Calculated properties

[r2SCAN+rVV10] tetragonal Fe2NiZnN (P4/mmm), Mn atom occupying a Ni lattice site (MnNi), 16.7% Mn-doped: D(E) averaged from about 0.4 eV below to about 0.4 eV above EF = 0.492 states/eV per atom, spin polarisation near the Fermi level = -57.67 %, total magnetization of the cell = 33.46 μ_B, max. atomic spin moment ms = 3.183 μ_B
[r2SCAN+SOC] LaSnSe (I4/mmm): D(E) averaged from about 0.4 eV below to about 0.4 eV above EF = 0.438 states/eV per atom